{"compound": "a-In-Zn-O (cation ratio In:Zn = 2:1)", "system": "O atom (bonded to 2 In and 1 Zn; 3.36 Å from the defect) at interstitial H (charge +1; as a hydroxyl; nearest metals Zn at 2.3 Å, Zn at 2.4 Å, In at 2.7 Å, Zn at 2.9 Å and In at 2.9 Å)", "method": "HSE06 on r2SCAN geometries", "remark": "such values missed their lab check; a learned potential made the glass", "C_Q(¹⁷O) [MHz]": 5.49}
{"compound": "amorphous In-Zn oxide (In:Zn = 1:3)", "system": "O atom (bonded to 2 In and 2 Zn at 2.03 to 2.28 Å), defect-free, quenched sample 6", "method": "LAK on r2SCAN geometries", "remark": "such values missed their lab check; a learned potential made the glass", "C_Q(¹⁷O) [MHz]": 2.26}
{"compound": "Ga2O3 (amorphous)", "system": "O atom (bonded to 3 Ga; 2.91 Å from the defect) at an O vacancy holding one H (charge -1; as H on metal; the missing O was bonded to 3 Ga; nearest metals Ga at 1.4 Å, Ga at 1.5 Å, Ga at 2.6 Å, Ga at 2.8 Å and Ga at 3.4 Å)", "method": "LAK on r2SCAN geometries", "remark": "such values missed their lab check; a learned potential made the glass; the structure isn't a minimum in HSE06; metals trap two of the electrons", "C_Q(¹⁷O) [MHz]": 5.41}
{"compound": "amorphous Ga-Zn oxide (Ga:Zn = 5:1)", "system": "O atom (bonded to 2 Ga and 1 Zn; 2.37 Å from the defect) at interstitial H (charge -1; as H on metal; nearest metals Zn at 1.7 Å, Ga at 1.7 Å, Zn at 2.5 Å, Ga at 2.9 Å and Ga at 3.1 Å)", "method": "HSE06 on r2SCAN geometries", "remark": "such values missed their lab check; a learned potential made the glass; usually not the lowest form at this charge", "C_Q(¹⁷O) [MHz]": 5.97}
{"compound": "a-Ga-Zn-O (cation ratio Ga:Zn = 2:1)", "system": "O atom (bonded to 1 Ga and 2 Zn; 3.78 Å from the defect) at interstitial H (charge +1; as a hydroxyl; nearest metals Zn at 2.4 Å, Ga at 2.5 Å, Ga at 2.8 Å, Ga at 2.8 Å and Ga at 2.9 Å)", "method": "r2SCAN meta-GGA", "remark": "such values missed their lab check; a learned potential made the glass; includes a lasting rearrangement of the glass; the sign means little, as η is near 1", "C_Q(¹⁷O) [MHz]": 3.87, "asymmetry parameter of the nuclear quadrupole interaction": 0.92}
{"compound": "In-Ga-Zn oxide (amorphous, 1:3:6 metal atomic ratio)", "system": "O atom (bonded to 3 Zn at 1.84 to 1.93 Å), melt-quench model no. 8, without defects", "method": "r2SCAN with semicore states", "remark": "such values missed their lab check; a learned potential made the glass", "C_Q(¹⁷O) [MHz]": 3.50}
{"compound": "a-In-Ga-O (cation ratio In:Ga = 1:2)", "system": "O atom (bonded to 3 In and 1 Ga; 2.97 Å from the defect) at interstitial H (charge -1; as a hydroxyl; nearest metals Ga at 2.3 Å, Ga at 2.5 Å, Ga at 2.5 Å, Ga at 2.6 Å and In at 3.0 Å)", "method": "r2SCAN meta-GGA", "remark": "such values missed their lab check; a learned potential made the glass; metals trap two of the electrons, and in HSE06 such forms are almost never as stable as charge +1; includes a lasting rearrangement of the glass", "C_Q(¹⁷O) [MHz]": 2.59, "asymmetry parameter of the nuclear quadrupole interaction": 0.64}
{"compound": "In-Ga-Zn oxide (amorphous, 2:3:1 metal atomic ratio)", "system": "O atom (bonded to 3 Ga; 1.86 Å from the defect) at an O vacancy holding two H (charge +2; as one H on metal and a hydroxyl; the missing O was bonded to 1 In and 2 Ga; nearest metals Ga at 1.9 Å, In at 1.9 Å, Ga at 3.1 Å, Ga at 3.2 Å and Ga at 3.6 Å)", "method": "r2SCAN meta-GGA", "remark": "such values missed their lab check; a learned potential made the glass; includes a lasting rearrangement of the glass; the sign means little, as η is near 1", "C_Q(¹⁷O) [MHz]": 2.78, "asymmetry parameter of the nuclear quadrupole interaction": 0.95}
{"compound": "In-Ga-Zn oxide (amorphous, 3:1:1 metal atomic ratio)", "system": "O atom (bonded to 2 In and 1 Zn at 2.00 to 2.12 Å), melt-quench model no. 7, without defects", "method": "LAK on r2SCAN geometries", "remark": "such values missed their lab check; a learned potential made the glass", "C_Q(¹⁷O) [MHz]": 5.04}
{"compound": "amorphous In-Ga oxide (In:Ga = 1:5)", "system": "O atom (bonded to 3 Ga; 2.50 Å from the defect) at an O vacancy holding two H (charge +2; as one H on metal and a hydroxyl; the missing O was bonded to 3 Ga; nearest metals Ga at 1.8 Å, Ga at 2.1 Å, Ga at 2.1 Å, Ga at 3.1 Å and Ga at 3.6 Å)", "method": "r2SCAN meta-GGA", "remark": "such values missed their lab check; a learned potential made the glass", "C_Q(¹⁷O) [MHz]": 5.15, "asymmetry parameter of the nuclear quadrupole interaction": 0.85}
{"compound": "amorphous In-Zn oxide (In:Zn = 1:5)", "system": "O atom (bonded to 4 Zn; 3.08 Å from the defect) at an O vacancy (charge 0; the missing O was bonded to 1 In and 3 Zn; nearest metals Zn at 1.7 Å, In at 1.8 Å, Zn at 2.1 Å, Zn at 2.2 Å and Zn at 3.2 Å)", "method": "r2SCAN meta-GGA", "remark": "such values missed their lab check; a learned potential made the glass; includes a lasting rearrangement of the glass", "C_Q(¹⁷O) [MHz]": -2.32, "asymmetry parameter of the nuclear quadrupole interaction": 0.53}
{"compound": "amorphous Ga-Zn oxide (Ga:Zn = 1:2)", "system": "O atom (bonded to 4 Zn at 1.96 to 2.06 Å), defect-free, quenched sample 3", "method": "r2SCAN with semicore states", "remark": "such values missed their lab check; a learned potential made the glass", "C_Q(¹⁷O) [MHz]": 2.89}
{"compound": "In-Ga-Zn oxide (amorphous, 10:1:1 metal atomic ratio)", "system": "O atom (bonded to 4 In; 3.37 Å from the defect) (the lower in coupling of 2 such) at an O vacancy (charge +2; the missing O was bonded to 2 In and 1 Zn; nearest metals In at 2.4 Å, Zn at 2.5 Å, In at 2.6 Å, In at 3.3 Å and In at 3.6 Å)", "method": "r2SCAN meta-GGA", "remark": "such values missed their lab check; a learned potential made the glass; the structure isn't a minimum in HSE06; includes a lasting rearrangement of the glass; the sign means little, as η is near 1", "C_Q(¹⁷O) [MHz]": 1.72, "asymmetry parameter of the nuclear quadrupole interaction": 0.92}
{"compound": "amorphous In-Ga-Zn oxide (In:Ga:Zn = 1:3:2)", "system": "O atom (bonded to 1 In and 2 Ga at 1.83 to 2.17 Å), defect-free, quenched sample 6", "method": "LAK on r2SCAN geometries", "remark": "such values missed their lab check; a learned potential made the glass", "C_Q(¹⁷O) [MHz]": 4.22}
{"compound": "amorphous In-Ga oxide (In:Ga = 3:1)", "system": "O atom (bonded to 2 In and 1 Ga; 3.48 Å from the defect) at an O vacancy holding one H (charge +1; as H on metal; the missing O was bonded to 4 In; nearest metals In at 2.0 Å, In at 2.2 Å, In at 2.4 Å, In at 2.6 Å and In at 3.3 Å)", "method": "r2SCAN meta-GGA", "remark": "such values missed their lab check; a learned potential made the glass", "C_Q(¹⁷O) [MHz]": 5.43, "asymmetry parameter of the nuclear quadrupole interaction": 0.65}
{"compound": "a-In-Ga-O (cation ratio In:Ga = 2:1)", "system": "O atom (bonded to 4 In; 3.85 Å from the defect) at interstitial H (charge -1; as H on metal; nearest metals In at 1.8 Å, In at 2.0 Å, In at 2.1 Å, Ga at 3.2 Å and In at 3.5 Å)", "method": "LAK on r2SCAN geometries", "remark": "such values missed their lab check; a learned potential made the glass; usually not the lowest form at this charge", "C_Q(¹⁷O) [MHz]": 2.16}
{"compound": "In-Ga-Zn oxide (amorphous, 5:1:6 metal atomic ratio)", "system": "O atom (bonded to 4 Zn; 3.93 Å from the defect) at interstitial H (charge -1; as H on metal; nearest metals In at 1.8 Å, Ga at 2.2 Å, Zn at 2.6 Å, Zn at 2.7 Å and Ga at 2.9 Å)", "method": "HSE06 on r2SCAN geometries", "remark": "such values missed their lab check; a learned potential made the glass; usually not the lowest form at this charge", "C_Q(¹⁷O) [MHz]": 2.69}
{"compound": "a-Ga-Zn-O (cation ratio Ga:Zn = 1:1)", "system": "O atom (bonded to 2 Ga and 1 Zn; 3.68 Å from the defect) at interstitial H (charge -1; as a hydroxyl; nearest metals Zn at 2.4 Å, Ga at 2.4 Å, Zn at 2.4 Å, Zn at 2.6 Å and Ga at 3.2 Å)", "method": "r2SCAN meta-GGA", "remark": "such values missed their lab check; a learned potential made the glass; metals trap two of the electrons; includes a lasting rearrangement of the glass", "C_Q(¹⁷O) [MHz]": 4.80, "asymmetry parameter of the nuclear quadrupole interaction": 0.74}
{"compound": "amorphous In-Ga-Zn oxide (In:Ga:Zn = 1:4:1)", "system": "O atom (bonded to 1 In and 2 Ga; 3.08 Å from the defect) at an O vacancy holding one H (charge -1; as H on metal; the missing O was bonded to 3 Ga and 1 Zn; nearest metals Ga at 1.5 Å, Ga at 1.8 Å, Zn at 2.2 Å, Ga at 2.4 Å and Zn at 3.4 Å)", "method": "LAK on r2SCAN geometries", "remark": "such values missed their lab check; a learned potential made the glass; it may ionize in a larger cell; metals trap two of the electrons, and in HSE06 such forms are almost never as stable as charge +1", "C_Q(¹⁷O) [MHz]": 4.80}
{"compound": "amorphous In-Ga-Zn oxide (In:Ga:Zn = 1:1:4)", "system": "O atom (neighbours Zn at 1.96 Å (which has 4 O), Zn at 2.04 Å (4 O), Zn at 2.05 Å (4 O), In at 2.14 Å (5 O); 2.43 Å from the defect) at an O vacancy (charge +2; the missing O was bonded to 1 In and 3 Zn; nearest metals Zn at 1.8 Å, Zn at 2.0 Å, Zn at 2.2 Å, In at 2.4 Å and Ga at 3.5 Å)", "method": "LAK on r2SCAN geometries", "remark": "such values missed their lab check; a learned potential made the glass; the sign means little, as η is near 1", "C_Q(¹⁷O) [MHz]": -1.96, "asymmetry parameter of the nuclear quadrupole interaction": 0.76}
{"compound": "In2O3 (amorphous)", "system": "O atom (bonded to 4 In; 3.29 Å from the defect) at an O vacancy holding one H (charge +1; as H on metal; the missing O was bonded to 4 In; nearest metals In at 2.2 Å, In at 2.3 Å, In at 2.3 Å, In at 2.6 Å and In at 3.9 Å)", "method": "r2SCAN meta-GGA", "remark": "such values missed their lab check; a learned potential made the glass", "C_Q(¹⁷O) [MHz]": 2.26, "asymmetry parameter of the nuclear quadrupole interaction": 0.69}
{"compound": "amorphous In-Ga-Zn oxide (In:Ga:Zn = 1:1:2)", "system": "O atom (bonded to 1 In, 1 Ga and 1 Zn; 3.62 Å from the defect) at two interstitial H from a split H2 (charge 0; as one H on metal and a hydroxyl; the metals nearest to either H are Zn at 1.6 Å, Zn at 2.5 Å, In at 2.6 Å, In at 2.6 Å and In at 2.8 Å)", "method": "HSE06 on r2SCAN geometries", "remark": "such values missed their lab check; a learned potential made the glass", "C_Q(¹⁷O) [MHz]": 5.87}
{"compound": "In-Ga-Zn oxide (amorphous, 2:1:3 metal atomic ratio)", "system": "O atom (bonded to 4 Zn; 2.88 Å from the defect) at an O vacancy holding one H (charge +1; as H on metal; the missing O was bonded to 1 In, 1 Ga and 2 Zn; nearest metals Zn at 1.8 Å, Zn at 1.9 Å, In at 2.2 Å, Ga at 2.3 Å and Zn at 3.4 Å)", "method": "r2SCAN meta-GGA", "remark": "such values missed their lab check; a learned potential made the glass", "C_Q(¹⁷O) [MHz]": -2.58, "asymmetry parameter of the nuclear quadrupole interaction": 0.52}
{"compound": "In-Ga-Zn oxide (amorphous, 4:1:1 metal atomic ratio)", "system": "O atom (bonded to 3 In and 1 Ga; 2.39 Å from the defect) at interstitial H (charge -1; as a hydroxyl; nearest metals In at 2.6 Å, In at 2.7 Å, In at 2.8 Å, Zn at 3.2 Å and In at 3.2 Å)", "method": "r2SCAN meta-GGA", "remark": "such values missed their lab check; a learned potential made the glass; it may ionize in a larger cell; metals trap two of the electrons, and in HSE06 such forms are almost never as stable as charge +1", "C_Q(¹⁷O) [MHz]": -4.92, "asymmetry parameter of the nuclear quadrupole interaction": 0.53}
{"compound": "In-Ga-Zn oxide (amorphous, 4:2:3 metal atomic ratio)", "system": "O atom (bonded to 1 In and 2 Zn; 2.68 Å from the defect) at an O vacancy holding one H (charge -1; as H on metal; the missing O was bonded to 2 In and 2 Zn; nearest metals In at 1.7 Å, In at 2.1 Å, Zn at 2.3 Å, Zn at 2.3 Å and In at 3.2 Å)", "method": "r2SCAN meta-GGA", "remark": "such values missed their lab check; a learned potential made the glass; metals trap two of the electrons, and in HSE06 such forms are almost never as stable as charge +1", "C_Q(¹⁷O) [MHz]": 4.49, "asymmetry parameter of the nuclear quadrupole interaction": 0.14}
{"compound": "low-density a-InGaZnO4 (ρ = 5.24 g/cm³)", "system": "O atom (bonded to 2 Ga and 1 Zn; 2.44 Å from the defect) at an O vacancy with one H 2.5 Å away (charge -1; as H on metal; the missing O was bonded to 2 In and 2 Zn; the metals nearest to the vacant site are In at 1.7 Å, Zn at 1.8 Å, In at 2.1 Å, Zn at 2.3 Å and Ga at 3.4 Å)", "method": "LAK on r2SCAN geometries", "remark": "such values missed their lab check; a learned potential made the glass; it may ionize in a larger cell; metals trap two of the electrons, and in HSE06 such forms are almost never as stable as charge +1", "C_Q(¹⁷O) [MHz]": 5.73}
{"compound": "amorphous In-Ga-Zn oxide (In:Ga:Zn = 3:1:2)", "system": "O atom (bonded to 3 In and 1 Zn; 2.94 Å from the defect) at an O vacancy holding one H (charge -1; as H on metal; the missing O was bonded to 1 In and 3 Zn; nearest metals Zn at 1.7 Å, Zn at 1.9 Å, In at 2.0 Å, Zn at 2.1 Å and Zn at 3.3 Å)", "method": "r2SCAN meta-GGA", "remark": "such values missed their lab check; a learned potential made the glass; it may ionize in a larger cell; metals trap two of the electrons, and in HSE06 such forms are almost never as stable as charge +1", "C_Q(¹⁷O) [MHz]": 2.51, "asymmetry parameter of the nuclear quadrupole interaction": 0.40}
{"compound": "amorphous In-Ga-Zn oxide (In:Ga:Zn = 1:2:1)", "system": "O atom (neighbours Ga at 1.81 Å (which has 4 O), Ga at 1.85 Å (4 O), In at 2.31 Å (3 O); 3.57 Å from the defect) at an O vacancy holding one H (charge -1; as H on metal; the missing O was bonded to 1 In, 1 Ga and 1 Zn; nearest metals In at 1.6 Å, Zn at 1.9 Å, Ga at 2.1 Å, Ga at 3.1 Å and Ga at 3.3 Å)", "method": "LAK on r2SCAN geometries", "remark": "such values missed their lab check; a learned potential made the glass; it may ionize in a larger cell; metals trap two of the electrons, and in HSE06 such forms are almost never as stable as charge +1; includes a lasting rearrangement of the glass", "C_Q(¹⁷O) [MHz]": 4.69, "asymmetry parameter of the nuclear quadrupole interaction": 0.63}
{"compound": "a-In-Zn-O (cation ratio In:Zn = 1:1)", "system": "O atom (bonded to 1 In and 3 Zn at 1.88 to 2.13 Å), melt-quench model no. 7, without defects", "method": "r2SCAN with semicore states", "remark": "such values missed their lab check; a learned potential made the glass", "C_Q(¹⁷O) [MHz]": -1.84}
{"compound": "amorphous In-Zn oxide (In:Zn = 1:2)", "system": "O atom (bonded to 2 In and 2 Zn; 3.58 Å from the defect) at an O vacancy holding one H (charge +1; as H on metal; the missing O was bonded to 1 In and 3 Zn; nearest metals Zn at 1.9 Å, Zn at 2.0 Å, In at 2.3 Å, Zn at 2.6 Å and Zn at 3.4 Å)", "method": "LAK on r2SCAN geometries", "remark": "such values missed their lab check; a learned potential made the glass", "C_Q(¹⁷O) [MHz]": -3.53}
{"compound": "In-Ga-Zn oxide (amorphous, 5:1:3 metal atomic ratio)", "system": "O atom (bonded to 3 In and 1 Zn at 1.98 to 2.28 Å), melt-quench model no. 5, without defects", "method": "LAK on r2SCAN geometries", "remark": "such values missed their lab check; a learned potential made the glass", "C_Q(¹⁷O) [MHz]": -1.12}
{"compound": "In-Ga-Zn oxide (amorphous, 2:1:2 metal atomic ratio)", "system": "O atom (bonded to 1 In and 2 Ga; 3.70 Å from the defect) at interstitial H (charge +1; as a hydroxyl; nearest metals Ga at 2.5 Å, Ga at 2.5 Å, Zn at 2.6 Å, In at 2.7 Å and In at 2.7 Å)", "method": "r2SCAN meta-GGA", "remark": "such values missed their lab check; a learned potential made the glass; includes a lasting rearrangement of the glass", "C_Q(¹⁷O) [MHz]": 5.48, "asymmetry parameter of the nuclear quadrupole interaction": 0.05}